At the harmonic transition-state theory on rev-vdW-DF2 level, CH3NC(CH3)O(ads) → CH3C(O)NCH2(ads) + H(ads) on the Ir(111) surface (remark: this method missed its lab check on barriers) shows a log10 of the forward rate constant in s⁻¹ (200 °C) of 4.8, a log10 of the forward rate constant in s⁻¹ (300 °C) of 6.2, a log10 of the forward rate constant in s⁻¹ (400 °C) of 7.1 and a log10 of the backward rate constant in s⁻¹ (300 °C, per site at unit coverages) of 5.0.

At the harmonic transition-state theory on rev-vdW-DF2 level, Ti(NH)Br4* → Ti(HBr)NBr3* on N/Ti-terminated TiN(100) (remark: this method missed its lab check on barriers; no saddle was found on the path) shows a log10 of the forward rate constant in s⁻¹ (200 °C) of -0.2, a log10 of the forward rate constant in s⁻¹ (300 °C) of 2.4 and a log10 of the forward rate constant in s⁻¹ (400 °C) of 4.2.

According to harmonic transition-state theory on rev-vdW-DF2, Ir(CH2CCH2)(CO)3 dissociation into Ir(CO)3 and CH2CCH2 on the Si-terminated (011) surface of IrSi (lattice axes b < a < c) (remark: this method missed its lab check on barriers) has a log10 of the forward rate constant in s⁻¹ (200 °C) of 6.2, a log10 of the forward rate constant in s⁻¹ (300 °C) of 7.4, a log10 of the forward rate constant in s⁻¹ (400 °C) of 8.3 and a log10 of the backward rate constant in s⁻¹ (300 °C, per site at unit coverages) of 6.2.

At the harmonic transition-state theory on RPBE//rev-vdW-DF2 level, SiFN(CH3)2 dissociation into N(CH3)2 and SiF on the Si-terminated (011) surface of PtSi (lattice axes b < a < c) shows a log10 of the forward rate constant in s⁻¹ (200 °C) of 9.0, a log10 of the forward rate constant in s⁻¹ (300 °C) of 9.8, a log10 of the forward rate constant in s⁻¹ (400 °C) of 10.3 and a log10 of the backward rate constant in s⁻¹ (300 °C, per site at unit coverages) of 5.3.

At the harmonic transition-state theory on RPBE//rev-vdW-DF2 level, the reaction Al(CH3)2Cl* + TiI4* → Al(CH3)2ClI* + TiI3* on the Al-terminated Al3Ti(110) surface (remark: an adsorbate has partly split; close to its periodic image, so may depend on the cell's size; only an estimate, as no saddle converged) shows a log10 of the forward rate constant in s⁻¹ (200 °C, per site at unit coverages) of 7.9, a log10 of the forward rate constant in s⁻¹ (300 °C, per site at unit coverages) of 8.6 and a log10 of the forward rate constant in s⁻¹ (400 °C, per site at unit coverages) of 9.1.

At the harmonic transition-state theory on r2SCAN+rVV10//rev-vdW-DF2 level, the reaction HCOO* → HCO* + O* on Ru(10-11) (remark: the same calculation in rev-vdW-DF2 missed its lab check on barriers) shows a log10 of the forward rate constant in s⁻¹ (200 °C) of 5.0, a log10 of the forward rate constant in s⁻¹ (300 °C) of 6.3, a log10 of the forward rate constant in s⁻¹ (400 °C) of 7.2 and a log10 of the backward rate constant in s⁻¹ (300 °C, per site at unit coverages) of -0.2.

According to harmonic transition-state theory on optB88-vdW//rev-vdW-DF2, SiH2Cl* → SiH2* + Cl* on the Si/Ti-terminated C54-TiSi2(131) surface (lattice parameters a < b < c) (remark: the same calculation in rev-vdW-DF2 missed its lab check on barriers) has a log10 of the forward rate constant in s⁻¹ (200 °C) of 12.8, a log10 of the forward rate constant in s⁻¹ (300 °C) of 12.8, a log10 of the forward rate constant in s⁻¹ (400 °C) of 12.9 and a log10 of the backward rate constant in s⁻¹ (300 °C, per site at unit coverages) of 3.8.

At the harmonic transition-state theory on r2SCAN+rVV10//rev-vdW-DF2 level, the conversion of Ru(CH3CH(CH2)CH3)Cl3 to Ru(CH3C(CH2)CH3)Cl3 + H (all species adsorbed) on the Al termination of RuAl(100) (remark: the same calculation in rev-vdW-DF2 missed its lab check on barriers; the barrier may be too low, as DFT didn't follow the whole path) shows a log10 of the forward rate constant in s⁻¹ (200 °C) of 8.8, a log10 of the forward rate constant in s⁻¹ (300 °C) of 9.5, a log10 of the forward rate constant in s⁻¹ (400 °C) of 10.0 and a log10 of the backward rate constant in s⁻¹ (300 °C, per site at unit coverages) of 11.2.

At the harmonic transition-state theory on RPBE//rev-vdW-DF2 level, the elementary step CH3N* → CH2N* + H* on the Si-terminated (011) surface of MnP-type RhSi (axes b < a < c) shows a log10 of the forward rate constant in s⁻¹ (200 °C) of 8.7, a log10 of the forward rate constant in s⁻¹ (300 °C) of 9.3, a log10 of the forward rate constant in s⁻¹ (400 °C) of 9.8 and a log10 of the backward rate constant in s⁻¹ (300 °C, per site at unit coverages) of 5.3.

According to harmonic transition-state theory on optB88-vdW//rev-vdW-DF2, CHNCH(ads) → HCN(ads) + CH(ads) on Si-terminated t-MoSi2(112) (remark: the same calculation in rev-vdW-DF2 missed its lab check on barriers; the surface itself rearranges) has a log10 of the forward rate constant in s⁻¹ (200 °C) of 1.2, a log10 of the forward rate constant in s⁻¹ (300 °C) of 3.3, a log10 of the forward rate constant in s⁻¹ (400 °C) of 4.7 and a log10 of the backward rate constant in s⁻¹ (300 °C, per site at unit coverages) of -5.2.

At the harmonic transition-state theory on r2SCAN+rVV10//rev-vdW-DF2 level, the reaction SiHCl3* → SiHCl2* + Cl* on Ru/Si-terminated CsCl-type RuSi(110) (remark: the same calculation in rev-vdW-DF2 missed its lab check on barriers; it probably has a faster way to split; DFT didn't follow the whole path) shows a log10 of the forward rate constant in s⁻¹ (200 °C) of 5.0, a log10 of the forward rate constant in s⁻¹ (300 °C) of 6.3, a log10 of the forward rate constant in s⁻¹ (400 °C) of 7.2, a log10 of the backward rate constant in s⁻¹ (300 °C, per site at unit coverages) of -2.7 and a log10 of the reaction probability per collision from the gas (300 °C) of -5.5.

According to harmonic transition-state theory on r2SCAN+rVV10//rev-vdW-DF2, the elementary step MoO2Cl2* → MoOCl2* + O* on O-covered Mo(321) with 10.8 preadsorbed O atoms per nm² (1.11 nm² of surface per periodic cell) (remark: the same calculation in rev-vdW-DF2 missed its lab check on clean surfaces' barriers; the layer rearranges into a higher form than its reference, and a lower one may exist; an adsorbed state may be short-lived; the barrier may be far too high, as the path may not begin at the reactant's lowest pose; the saddle has no imaginary mode on a rigid slab; an earlier saddle may be higher; may be too fast, as any rise to the separated fragments isn't counted) has a log10 of the forward rate constant in s⁻¹ (200 °C) of 4.4, a log10 of the forward rate constant in s⁻¹ (300 °C) of 5.9 and a log10 of the forward rate constant in s⁻¹ (400 °C) of 6.9.

At the harmonic transition-state theory on RPBE//rev-vdW-DF2 level, the reaction Al(dmap)Cl2* → Al(dmap)Cl* + Cl* on Al-terminated θ-CuAl2(001) (dmap: 1-dimethylamino-2-propoxide) shows a log10 of the forward rate constant in s⁻¹ (200 °C) of 10.1, a log10 of the forward rate constant in s⁻¹ (300 °C) of 10.6, a log10 of the forward rate constant in s⁻¹ (400 °C) of 10.9, a log10 of the backward rate constant in s⁻¹ (300 °C, per site at unit coverages) of 8.4 and a log10 of the reaction probability per collision from the gas (300 °C) of -3.9.

According to harmonic transition-state theory on RPBE//rev-vdW-DF2, the reaction C2H2* → CHC* + H* on N-terminated ε-TaN(10-11) has a log10 of the forward rate constant in s⁻¹ (200 °C) of -0.1, a log10 of the forward rate constant in s⁻¹ (300 °C) of 2.3, a log10 of the forward rate constant in s⁻¹ (400 °C) of 4.0, a log10 of the backward rate constant in s⁻¹ (300 °C, per site at unit coverages) of 2.9 and a log10 of the reaction probability per collision from the gas (300 °C) of 0.0.

At the harmonic transition-state theory on RPBE//rev-vdW-DF2 level, the reaction cyclo[C(CH2CH3)(SiH)CHCHCHCH]* → cyclo[C(CH2CH3)(Si)CHCHCHCH]* + H* on Ni/Si-terminated NiSi(010) (axes b < a < c) shows a log10 of the forward rate constant in s⁻¹ (200 °C) of 9.0, a log10 of the forward rate constant in s⁻¹ (300 °C) of 9.7, a log10 of the forward rate constant in s⁻¹ (400 °C) of 10.3 and a log10 of the backward rate constant in s⁻¹ (300 °C, per site at unit coverages) of 9.5.

At the harmonic transition-state theory on optB88-vdW//rev-vdW-DF2 level, dissociation of adsorbed Rh(cyclo[CCHCHCHCH])(C2H4)2 into Rh(C2H4)2* and cyclo[CCHCHCHCH]* on Rh(211) (remark: the same calculation in rev-vdW-DF2 missed its lab check on barriers; no saddle, and the path may rise further) shows a log10 of the forward rate constant in s⁻¹ (200 °C) of 6.3, a log10 of the forward rate constant in s⁻¹ (300 °C) of 7.7 and a log10 of the forward rate constant in s⁻¹ (400 °C) of 8.6.

At the harmonic transition-state theory on rev-vdW-DF2 level, the reaction Mo((CH3)3CN)2(N(CH3)2)* → Mo((CH3)3CN)(N(CH3)2)* + (CH3)3CN* on Mo/N-terminated β-Mo2N(001) (remark: this method missed its lab check on barriers; the program warned about an electronic state; the barrier may be too low, as DFT didn't follow the whole path) shows a log10 of the forward rate constant in s⁻¹ (200 °C) of 1.6, a log10 of the forward rate constant in s⁻¹ (300 °C) of 3.6, a log10 of the forward rate constant in s⁻¹ (400 °C) of 5.0 and a log10 of the backward rate constant in s⁻¹ (300 °C, per site at unit coverages) of 1.7.

According to harmonic transition-state theory on RPBE//rev-vdW-DF2, the reaction Al(CH3)2(Cp)* → Al(CH3)(Cp)* + CH3* on Al/Ni-terminated NiAl(110) (remark: the reactant is unbound in this method, so this means little) has a log10 of the forward rate constant in s⁻¹ (200 °C) of 12.6, a log10 of the forward rate constant in s⁻¹ (300 °C) of 12.8 and a log10 of the forward rate constant in s⁻¹ (400 °C) of 12.9.

At the harmonic transition-state theory on r2SCAN+rVV10//rev-vdW-DF2 level, SiH4* + F* → SiH3* + HF* on Si-terminated Mo3Si(110) (remark: the same calculation in rev-vdW-DF2 missed its lab check on barriers) shows a log10 of the forward rate constant in s⁻¹ (200 °C, per site at unit coverages) of -5.5, a log10 of the forward rate constant in s⁻¹ (300 °C, per site at unit coverages) of -2.2, a log10 of the forward rate constant in s⁻¹ (400 °C, per site at unit coverages) of 0.1 and a log10 of the backward rate constant in s⁻¹ (300 °C, per site at unit coverages) of 6.3.

According to harmonic transition-state theory on optB88-vdW//rev-vdW-DF2, the reaction AlH(acac)* → AlH* + acac* on Cu(111) (acac: acetylacetonate) (remark: the same calculation in rev-vdW-DF2 missed its lab check on barriers) has a log10 of the forward rate constant in s⁻¹ (200 °C) of -8.2, a log10 of the forward rate constant in s⁻¹ (300 °C) of -4.4, a log10 of the forward rate constant in s⁻¹ (400 °C) of -1.7 and a log10 of the backward rate constant in s⁻¹ (300 °C, per site at unit coverages) of 12.2.

According to harmonic transition-state theory on rev-vdW-DF2, the reaction Zn(C2H5)* + H* → Zn* + C2H6* on Co(0001) (remark: this method missed its lab check on barriers) has a log10 of the forward rate constant in s⁻¹ (200 °C, per site at unit coverages) of -2.6, a log10 of the forward rate constant in s⁻¹ (300 °C, per site at unit coverages) of 0.1, a log10 of the forward rate constant in s⁻¹ (400 °C, per site at unit coverages) of 2.1 and a log10 of the backward rate constant in s⁻¹ (300 °C, per site at unit coverages) of -0.5.

According to harmonic transition-state theory on rev-vdW-DF2, the reaction NH2* → NH* + H* on Al-terminated Al3Ta(110) (remark: this method missed its lab check on barriers) has a log10 of the forward rate constant in s⁻¹ (200 °C) of -0.4, a log10 of the forward rate constant in s⁻¹ (300 °C) of 2.0, a log10 of the forward rate constant in s⁻¹ (400 °C) of 3.7 and a log10 of the backward rate constant in s⁻¹ (300 °C, per site at unit coverages) of 4.0.

According to harmonic transition-state theory on rev-vdW-DF2, the reaction Nb(CH3)3Cl2* + SiH3* → Nb(CH3)3Cl* + SiH3Cl* on the Si-terminated NbSi2(10-12) surface (remark: this method missed its lab check on barriers; the barrier may be too low, as DFT didn't follow the whole path) has a log10 of the forward rate constant in s⁻¹ (200 °C, per site at unit coverages) of 3.6, a log10 of the forward rate constant in s⁻¹ (300 °C, per site at unit coverages) of 5.5, a log10 of the forward rate constant in s⁻¹ (400 °C, per site at unit coverages) of 6.7 and a log10 of the backward rate constant in s⁻¹ (300 °C, per site at unit coverages) of 3.8.

At the harmonic transition-state theory on RPBE//rev-vdW-DF2 level, the surface reaction SiH3I_ads → SiH3_ads + I_ads on Ti5Si3(0001), Si/Ti termination (remark: its magnetic state may differ from rev-vdW-DF2's; the program warned about an electronic state; an adsorbate has partly split; it probably has a faster way to split) shows a log10 of the forward rate constant in s⁻¹ (200 °C) of 7.6, a log10 of the forward rate constant in s⁻¹ (300 °C) of 8.4 and a log10 of the forward rate constant in s⁻¹ (400 °C) of 9.0.